BEEF-vdW on rescaled rev-vdW-DF2 geometries predicts that an N-atom adlayer on ScSi(010) (Sc-terminated) (axes c < a < b, 10.3 N atoms/nm²) (remark: the same calculation in rev-vdW-DF2 missed its lab check on pure metals) has a layer adsorption energy per N atom, referenced to NH₃(g) minus 3/2 H₂(g), exothermic negative of -0.32 eV.
r²SCAN+rVV10 on rescaled rev-vdW-DF2 geometries gives an atomic N adlayer on the Al/Ru-terminated RuAl(110) surface (5.3 × 10¹⁴ N atoms/cm²) (remark: the same calculation in rev-vdW-DF2 missed its lab check on pure metals; the slab may have a lower magnetic state) a layer adsorption energy per N atom, referenced to NH₃(g) minus 3/2 H₂(g), exothermic negative of 0.21 eV.
BEEF-vdW on rescaled rev-vdW-DF2 geometries predicts that the N-covered Cu(100) surface (10.2 × 10¹⁴ N atoms/cm²) (remark: the same calculation in rev-vdW-DF2 missed its lab check on pure metals; metastable, as a structure with two adatoms bonded lies lower) has a layer adsorption energy per N atom, referenced to NH₃(g) minus 3/2 H₂(g), exothermic negative of 2.16 eV.